Simulation summary

[RPBE + Boltzmann transport with electron-phonon scattering] B2 YCd in Pm-3m (remark: the same calculation in r2SCAN missed its lab check on Hall coefficients for a constant mean free path): ordinary RH at 295 K (low-field limit, negative if electron-like) = 0.906 ×10⁻¹⁰ m³/C, μ_Hall (T = 295 K, e-ph scattering only) = 2.9 cm2/V·s
[HSE06] cubic GaAs, P incorporated on the Ga sublattice, charge +1, spin 1/2, about C3v symmetry, nucleus: As with 4 Ga at 2.45 to 2.47 Å, 4.0 Å from the atom with the most spin, mean of 3 alike (remark: rough, as it's sensitive to the k-mesh; the isotropic part lacks core polarization; in a test radical the isotropic part was over 25% off the all-electron value): ⁷⁵As principal hyperfine coupling constant of smallest magnitude = 10.7 MHz, arsenic-75 hyperfine tensor eigenvalue with the middle absolute value = 11.2 MHz, largest-magnitude principal value of the ⁷⁵As hyperfine tensor = 18.5 MHz
[LDA on r2SCAN+rVV10 geometries] shorted MIM structure with iridium-terminated IrAl(001) plates and a (001)-oriented P4mm PbTiO₃ insulator, 16 cation planes thick, ending in TiO2 below and PbO above, CsCl-type IrAl strained to fit the film, abrupt single-domain model, polarized toward the top interface (remark: not checked against measurements; the electrode is strained by up to 8.3%): out-of-plane electric field E_film (negative if opposed to the polarization P) = -0.1 MV/cm
[HSE06 on r2SCAN geometries] Si₃Ge:Bi (P-4m2, 4.17% of Si sites, [Bi] = 1.5×10²¹ cm⁻³), ordered alloy, periodic array of neutral dopants, site beside 2 Si and 2 Ge, at the undoped r2SCAN lattice, site symmetry mm2, no spin-orbit coupling (remark: not checked against measurements; another form is close in energy, and other methods may prefer it): doped-to-undoped band velocity ratio at the Fermi surface, corrected for supercell band folding = 1, unfolded-band spectral weight at kF = 86 %, Bi-derived fraction of the band at the Fermi level EF = 9.2 %, percentage contribution of the replaced atom to the undoped band at the Fermi level = 3.0 %